Simulation summary

## Rh₂AuGe (Fm-3m)
PBEsol+DMFT results
largest persistent d-electron local moment in the paramagnet: 0.063 μB
largest equal-time local magnetic moment of any d shell: 1.192 μB
quasiparticle mass renormalization: 1.141